Computed values

## clean Rh(111) surface, surface Rh atom (bonded to 9 Rh, and to Br of the adsorbate; 0.1 Å above the adsorbate-free surface's top heavy atom; one of 3 alike) beside intact adsorbed SiBr4, coverage 1.01 per nm²
r2SCAN+rVV10 results
remark: at best metastable, as a reacted form is lower
shortest Rh–Rh bond length: 2.67 Å
maximum bond distance r_max(Rh–Rh): 2.73 Å
Rh–Br(ads) bond length: 2.64 Å

## BiSbTe₃ in P2/m, no. 10, Sc(Sb), an ordered alloy, in the growth that favours it most, with chemical potentials relative to the elements of -3.61 eV for Sc and -0.33 eV for Sb
r2SCAN+rVV10 with HSE06 band edges results
remark: an unsure finite-size correction; not checked against measurements
defect formation energy at the valence band maximum (q = +2): 1.03 eV
defect formation energy at the valence band maximum (q = 0): 0.17 eV
formation energy with the Fermi level at midgap: 0.17 eV

## SiBr₃CH₃(ads) → SiBr₃(ads) + CH₃(ads) on Mo/Si-terminated t-MoSi₂(110)
harmonic transition-state theory on RPBE//rev-vdW-DF2 results
base-10 logarithm of the forward reaction rate constant in s⁻¹ at 200 °C: -4.0
base-10 logarithm of the forward reaction rate constant in s⁻¹ at 300 °C: -0.9
base-10 logarithm of the forward reaction rate constant in s⁻¹ at 400 °C: 1.2
log10 of the backward rate constant in site⁻¹ s⁻¹ at 300 °C and unit coverages: 3.1
log10 of the reactive sticking coefficient at 300 °C: -12.2

## gaseous CH2CCHNH2
PBE0-D3(BJ) results
R(C-H): 1.09 Å
shortest C-C distance: 1.300 Å
longest C–C bond distance: 1.31 Å
R(C-N): 1.40 Å
R(N-H): 1.01 Å

## amorphous Ga-Zn oxide (Ga:Zn = 1:1), Zn atom (neighbours O at 1.91, 1.98, 2.00 and 2.04 Å; nearest metal Ga at 3.11 Å; 2.27 Å from the defect) at interstitial H (charge +1; as a hydroxyl; nearest metals Zn at 2.3 Å, Ga at 2.3 Å, Zn at 2.4 Å, Ga at 2.6 Å and Ga at 2.6 Å)
r2SCAN results
remark: such values missed their lab check; a learned potential made the glass
electric quadrupole interaction constant C_Q(⁶⁷Zn): -22.1 MHz
quadrupole asymmetry parameter η: 0.21

## hydroxylated monoclinic HfO₂(001) with 7.6 bridging OH/nm², reaction O-H* + MgCp2 → O-Mg(C5H5)* + CpH (first ligand exchange), 1.06 nm² cell
rev-vdW-DF2//r2SCAN+rVV10 results
remark: r2SCAN+rVV10 missed its lab check on barriers; a higher saddle may lie on the way; the path ends above the lowest product, and the step's own rise may be far lower
energetic span δE, max(Ej − Ei) with state j after state i, desorption included: 0.42 eV

## reaction MoH2(cyclo[CCHCHCHCH])(Cp)* → MoH2(Cp)* + cyclo[CCHCHCHCH]* on Mo/N-terminated β-Mo2N(001)
harmonic transition-state theory on optB88-vdW//rev-vdW-DF2 results
remark: the same calculation in rev-vdW-DF2 missed its lab check on barriers
log10 of the backward rate constant in site⁻¹ s⁻¹ at 300 °C and unit coverages: 9.1

## uncoated hexagonal La₂O₃ (0001), ordered monolayer of the sulfonic acid C12H26O3S (R-SO3H → RSO3* + H*, R = dodecyl, H* on a surface anion)
optB88-vdW on rev-vdW-DF2 geometries results
remark: not checked against measurements; a small difference, which magnifies errors; at one density or more, includes a rearrangement of the surface
incremental reaction energy per added molecule (2.99 → 3.74 nm⁻², negative if exothermic): -5.3 eV
incremental reaction energy per added molecule (3.74 → 4.99 nm⁻², negative if exothermic): 0.1 eV

## amorphous gallium zinc oxide with an atomic Ga:Zn ratio of 2:1, Ga atom (bonded to 4 O; 2.94 Å from the defect) at interstitial H (charge -1; as H on metal; nearest metals Ga at 1.6 Å, Ga at 2.5 Å, Zn at 2.6 Å, Ga at 2.9 Å and Ga at 3.1 Å)
r2SCAN results
remark: not checked against measurements; a learned potential made the glass; usually not the lowest form at this charge; without the cell's charged background, about 0.2 eV higher per unit of positive charge; with the core hole its sign may differ
Ga 1s binding energy shift in the initial-state approximation, relative to the Ga mean in the pristine film: 0.09 eV
initial-state Ga 1s core-level binding energy shift relative to the same atom in the defect-free structure: -0.07 eV

## amorphous indium gallium oxide with an atomic In:Ga ratio of 1:2, Ga atom (with a share of the trapped electrons; neighbours O at 1.86, 2.02 and 2.02 Å; nearest metal In at 2.64 Å; 4.79 Å from the defect) at interstitial H (charge -1; as a hydroxyl; nearest metals Ga at 2.4 Å, Ga at 2.5 Å, Ga at 2.8 Å, In at 2.9 Å and In at 3.2 Å)
LAK on r2SCAN geometries results
remark: such values missed their lab check; a learned potential made the glass; metals trap two of the electrons, and in HSE06 such forms are almost never as stable as charge +1; includes a lasting rearrangement of the glass
⁷¹Ga quadrupolar coupling constant C_Q: -39.0 MHz
quadrupole asymmetry parameter η: 0.08

## BAs (F-43m) with a substitutional silicon concentration of 2.3×10²¹ cm⁻³ (6.25% of the boron sublattice), periodic array of neutral dopants, at the undoped r2SCAN lattice, no spin-orbit coupling
LAK on r2SCAN geometries results
remark: not checked against measurements
dopant scattering strength for electrons 0.22 eV from the band edge at scattering vector 1.31 Å⁻¹, as rms matrix element times cell volume: 35 eV Å³

## monoclinic ZrO₂ in P2₁/c, no. 14, Cd(Zr), net spin 2 μB at charge +2 and 1 μB at charge +1
r2SCAN results
remark: the same atoms are lower as another defect; one charge would lose its carrier to a band; depends on the cell's size; the host also self-traps holes; from an extrapolated curve; such barriers missed their lab check, and real ones can be far lower
Marcus barrier for valence-band hole capture by the +1 charge state: 0.17 eV

## ordered GeSe₀.₇₅S₀.₂₅ in P1̄, no. 2, N(S), an ordered alloy, with the pure elements as reservoirs
rev-vdW-DF2 with HSE06 band edges results
remark: not checked against measurements
formation energy with the Fermi level at midgap: 1.60 eV
q minimizing the formation energy E_f(q) at EF = Eg/2 above the VBM: -1 e

## amorphous indium gallium oxide with an atomic In:Ga ratio of 3:1, In atom (bonded to 6 O; to 7 O without the defect; 2.74 Å from the defect) at an O vacancy (charge 0; the missing O was bonded to 4 In; nearest metals In at 1.7 Å, In at 2.3 Å, In at 2.6 Å, In at 2.7 Å and Ga at 2.9 Å)
r2SCAN results
remark: not checked against measurements; a learned potential made the glass; it may ionize in a larger cell; with the core hole its sign may differ
In 1s binding energy shift in the initial-state approximation, relative to the In mean in the pristine film: -0.07 eV
initial-state In 1s core-level binding energy shift relative to the same atom in the defect-free structure: -0.20 eV

## fluorinated α-Al₂O₃(0001) with 10.2×10¹⁴ F/cm², ligand transfer F* + Sn(acac)2 → acac* + SnF(acac), which hands acac to a top Al atom (originally bonded to 2 O and 2 F), 1.37 nm² cell
r2SCAN+rVV10 results
remark: the saddle covers only part of the step; the saddle may be that of another motion; the starting site has a lower form
oxygen-aluminum distance in the transition-state geometry, for the bond that forms: 3.15 Å
tin-fluorine distance in the transition-state geometry, for the bond that forms: 2.77 Å
Sn-O distance at the transition state, a bond that the reaction breaks, shorter of two: 2.21 Å
Sn-O interatomic distance at the saddle point, longer of two bonds the reaction breaks: 2.28 Å
r(F-Al) at the TS, bond broken: 1.63 Å
minimum possible magnitude of the TS imaginary frequency: 30 cm^-1

## a Si vacancy with added 3 H near the interface of Si3N4 on Si(001), 1.2 Å into the Si from interface 1
HISS results
remark: one site in one model; shallow levels aren't counted; a nearby site is lower; a lower state of another sort isn't counted; includes a wider rearrangement of the stack; its depth differs with its charge
q(EF = E_VBM), Si: 1 e
stable charge state at the Si CBM: -1 e

## Ga substituting for As near the interface of Al₂O₃ with the cation-terminated In₀.₅Ga₀.₅As(001) surface, 0.7 Å into the In0.5Ga0.5As from interface 2, the lower cation-terminated (001) face of In0.5Ga0.5As against Al2O3, at a site bonded to 2 Ga + 2 In
TASK results
remark: one site in one model; includes a wider rearrangement of the stack; not converged with the cell's size; its depth differs with its charge; the same calculation in HSE06 missed its lab check
0/-2 CTL relative to the In₀.₅Ga₀.₅As VBM: 0.71 eV

## one Xe atom on free-standing monolayer h-BN with a triangular 16-atom hole (ten B and six N) whose 12 rim atoms are replaced by O, the relaxed defect's two sides differ, and one is called the upper
HSE06-D3(BJ) on r2SCAN+rVV10 geometries results
remark: r2SCAN+rVV10 missed its lab check on the few such cases measured
upper-side physisorption energy E_ads, negative for binding: -0.165 eV

## pristine (110) surface of rutile TiO₂, ordered monolayer of the phosphonic acid C10H6F17O3P (R-PO(OH)2 → RPO3H* + H*, R = 1H,1H,2H,2H-perfluorodecyl, H* on a surface anion), 3.49 molecules per nm², 2 per cell
rev-vdW-DF2 results
remark: this kind of calculation missed its lab check; sensitive to the slab's thickness
height of the monolayer's topmost atom above that of the uncoated surface, excluding hydrogen atoms: 15.5 Å

## freestanding (0001)-oriented film of wurtzite ZnO (P63mc, 7 cation layers thick), 2×2 cell, with 2 × (OH⁻ added on the positive face and H⁺ added on the negative face), doped with 1 In for Zn and 1 N for O per 36 Å² cell, dopants in the middle layers
r2SCAN+rVV10 results
remark: not checked against measurements; sensitive to the arrangement of H; the k-mesh can miss a band edge
IP of the P+ surface: 3.63 eV
ionization potential (IP) of the negative polar face: 4.49 eV
electron affinity of the positive polar surface: 2.85 eV
electron affinity χ of the negatively poled surface: 3.71 eV
calculated band gap (counting any surface states): 0.78 eV

## amorphous In-Ga-Zn oxide (In:Ga:Zn = 4:1:1), O atom (bonded to 4 In; 3.30 Å from the defect) at interstitial H (charge -1; as a hydroxyl; nearest metals Ga at 2.4 Å, In at 2.7 Å, In at 2.7 Å, In at 2.9 Å and In at 3.1 Å)
r2SCAN results
remark: such values missed their lab check; a learned potential made the glass; metals trap two of the electrons, and in HSE06 such forms are almost never as stable as charge +1; includes a lasting rearrangement of the glass
C_Q(¹⁷O): -1.85 MHz
quadrupole asymmetry parameter η: 0.88

## SnS₂ in P3̄m1, no. 164, 1T polytype, in shear on (0001) along [-1100], other stresses relaxed
r2SCAN+rVV10 results
remark: the indices depend on the axes' setting, which may be turned 180° about c from the usual one
gap between the layers (at 0% shear strain): 3.029 Å
gap between the layers (at 1.4% shear strain): 3.031 Å
gap between the layers (at 3.5% shear strain): 3.046 Å
gap between the layers (at 7% shear strain): 3.102 Å
gap between the layers (at 8.8% shear strain): 3.144 Å
gap between the layers (at 10.5% shear strain): 3.194 Å

## InP, Inᵢ, net spin 1 μB at charge +2 and 0 μB at charge +1
HSE06 results
configuration-coordinate difference ΔQ between the q = +2 and q = +1 equilibrium geometries: 1.65 amu^½ Å
largest atomic displacement between the +2 and +1 charge states: 0.08 Å

## 4H-SiC in P63mc, S on C's site next to a vacancy of C, on the hexagonal site of C and the quasi-cubic site of C, net spin 1 μB at charge +3 and 0 μB at charge +2
r2SCAN results
remark: the pair isn't bound at some charges; from an extrapolated curve; such barriers missed their lab check, and real ones can be far lower
classical activation energy for electron capture at charge +3, from the CC diagram: 2.39 eV

## α-cristobalite SiO2(101) with 4.9 single silanols per nm², band of the Si-O stretch of OH bonded to Si (mixed with the bend of OH bonded to Si; motion of the slab's own bonds; 10 modes per cell) at the reacting site before the step O-H* + MoOCl4 → O-MoOCl3* + HCl, 1.6 nm² cell
r2SCAN+rVV10 results
remark: such values missed their lab check in r2SCAN+rVV10
harmonic wave number of the lowest-energy mode in the band: 889 cm^-1
harmonic wavenumber of the highest mode in the band: 958 cm^-1
harmonic infrared absorption frequency for surface-normal polarisation: 936 cm^-1
IR frequency in the harmonic approximation, with the E-field along the surface: 912 cm^-1

## amorphous gallium zinc oxide with an atomic Ga:Zn ratio of 1:2, O atom (bonded to 2 Ga and 1 Zn; 2.87 Å from the defect) at an O vacancy holding one H (charge -1; as H on metal; the missing O was bonded to 1 Ga and 2 Zn; nearest metals Zn at 1.5 Å, Ga at 1.6 Å, Zn at 1.9 Å, Ga at 3.2 Å and Zn at 3.2 Å)
r2SCAN results
remark: such values missed their lab check; a learned potential made the glass; metals trap two of the electrons, and in HSE06 such forms are almost never as stable as charge +1
C_Q(¹⁷O): 3.98 MHz
quadrupole asymmetry parameter η: 0.40

## initially adsorbate-free TiN(100) slab with O added at an areal density of 22.4 nm⁻², recoil ejection of O from the surface, kick along the outward normal to the O atom, which has 2 O-Ti bonds to the surface and is outermost, 0.71 nm² cell at 0 K
r2SCAN molecular dynamics results
remark: not checked against measurements
estimated outward translational energy of the desorbed O atom after a recoil of 9.905 eV: 0.28 eV
estimated outward translational energy of the desorbed O atom after a recoil of 12.6 eV: 3.26 eV

## amorphous HfO2 on amorphous SiO2, interstitial H (charge +1; 5.8 Å into the amorphous HfO2 from the interface; nearest its centre are H at 0.0 Å, O at 1.0 Å and O at 1.7 Å) in a stack
PBEsol on HSE06 geometries results
remark: atoms' shifts narrowly missed their lab check; one small model of the interface
defect-induced initial-state Hf 4f core-level shift for one atom 2.9 Å from the defect center: 0.14 eV
defect-induced initial-state O 1s core-level shift for one atom 3.0 Å from the defect center: 0.14 eV
defect-induced initial-state O 1s core-level shift for one atom 3.1 Å from the defect center: 0.12 eV
defect-induced chemical shift of the hafnium 4f binding energy (initial state, one atom, lower-valued of 2 environments at 3.3 Å from the defect centre): 0.11 eV
change in Hf 4f binding energy on introducing the defect (initial-state model, single atom, higher in value of 2 kinds of site 3.3 Å from the defect centre): 0.19 eV
defect-induced initial-state O 1s core-level shift for one atom 3.3 Å from the defect center: 0.13 eV

## dissociative electron ionisation of an isolated ScCl₂(NiPr₂) molecule giving neutral ScCl(NiPr₂), Cl⁺ and 2 outgoing electrons
ωB97M-V//ωB97X-D3(BJ) results
remark: not checked against measurements
Eth (thermochemical, 0 K): 18.35 eV

## amorphous In-Ga-Zn oxide (In:Ga:Zn = 3:2:1), O atom (bonded to 4 In; 2.48 Å from the defect) at an O vacancy (charge +2; the missing O was bonded to 4 In; nearest metals In at 2.2 Å, In at 2.4 Å, In at 2.5 Å, In at 2.5 Å and In at 3.0 Å)
r2SCAN results
remark: such values missed their lab check; a learned potential made the glass
C_Q(¹⁷O): -3.07 MHz
quadrupole asymmetry parameter η: 0.54

## HfSi₂ in Cmcm, no. 63, freestanding 0.83 nm thick membrane with (110) surface orientation, made, 14 atomic layers, both faces Si-terminated and cut 0.38 Å above the next Si layer, 300 K, current along [001]
PBEsol + non-self-consistent spin-orbit coupling on rescaled r2SCAN geometries results
remark: not checked against measurements
ballistic conductance per unit width at E − EF = -0.2 eV: 5.31 G₀/nm
ballistic conductance per unit width at E − EF = -0.1 eV: 4.75 G₀/nm
ballistic conductance per unit width at E − EF = +0.1 eV: 4.37 G₀/nm
ballistic conductance per unit width at E − EF = +0.2 eV: 4.36 G₀/nm

## amorphous La2Si2O7, one triplet O2 molecule, at one cell's lowest site, centred 2.67 Å from the nearest atom of the undisturbed glass, closest contact O to O 2.65 Å
r2SCAN+rVV10 results
remark: not checked against measurements; a learned potential made the glass; the search can miss sites where the gas takes an electron or reacts
solution energy E_sol (gas-phase reference, negative = bound): -0.15 eV
zero-point energy correction to the solution energy: 0.04 eV